DFT results

HSE06 gives the (Y_Hf + N_O) complex in monoclinic HfO2 (charge +3, spin 1/2, on the O site with 3 Hf at a mean 2.08 Å, about C1 symmetry, nucleus: Hf with 7 O at 2.03 to 2.31 Å, 3.08 Å from the atom with the most spin) a Voronoi spin population of the atom of 0.009 electrons, a site-projected net spin of s character (PAW sphere) of 0.001 electrons, a net p-electron spin within the atom's projector augmented-wave sphere of 0.001 electrons and an atomic d spin population ρ_d (PAW sphere) of 0.006 electrons.